{"compound": "tetragonal BiSc2InN4", "space_group": "P4/mmm", "system": "biaxially strained by -1% in the (001) plane", "method": "PET-OMat-S (machine-learned potential)", "energy relative to the unstrained cell [meV/atom]": 2.733, "mean in-plane stress, positive in tension [GPa]": -3.302}
{"compound": "orthorhombic ScIn2AlN4", "space_group": "Cmmm", "method": "vdW-DF-cx", "lowest optical phonon at the zone centre (negative if imaginary) [cm⁻¹]": 117.0}